DFT results

PBEsol run on orthorhombic WP₂, germanium dopant on a tungsten site (GeW), sublattice concentration 1/12 finished: substitutional energy = 3.62 eV
r2SCAN run on Rh2NiAl (space group Fm-3m), Pt substituting for Ni, 1 in 8 finished: substitutional energy = 0.63 eV